Calculations on the (010) facet of Sc5SeS5 (space group P-1) (5.5 Å thick layer) with DFT (PBEsol) yield a γ_surf of 1.7 J/m^2.
Calculations on the (010) facet of calcium copper silicide (Ca3Cu4Si2) (space group C2/m) (4.0 Å thick layer) with SG4 yield a calculated energy gap of 0.0 eV.
With r2SCAN+SOC, we obtain for the point defect V_Au[0] (site 2 of 2) in Mg2Sc2Au2AgZn (space group P-4m2) (32-atom supercell) an electronic density of states near the Fermi level (within about 0.4 eV) of 0.521 states/eV per atom.
Calculations on magnesium ruthenium rhodium silicide (MgRuRhSi) (space group F-43m) with r2SCAN meta-GGA yield an electronic density of states near the Fermi level (within about 0.4 eV) of 0.329 states/eV per atom.